An O atom (bonded to 2 In and 1 Zn; 3.79 Å from the defect) at an O vacancy holding one H (charge +1; as H on metal; the missing O was bonded to 4 In; nearest metals In at 2.1 Å, In at 2.2 Å, In at 2.8 Å, Zn at 3.2 Å and In at 3.2 Å) in non-crystalline In-Zn oxide of metal composition In:Zn = 1:1 was studied in r²SCAN (remark: not checked against measurements; a learned potential made the glass; includes a lasting rearrangement of the glass; without the cell's charged background, about 0.2 eV higher per unit of positive charge; with the core hole its sign may differ), where its initial-state O 1s core-level shift (CLS) from the mean O binding energy in the defect-free film equals -0.63 eV and its initial-state O 1s core-level shift (CLS) from the same atom's binding energy in the pristine structure equals -0.04 eV.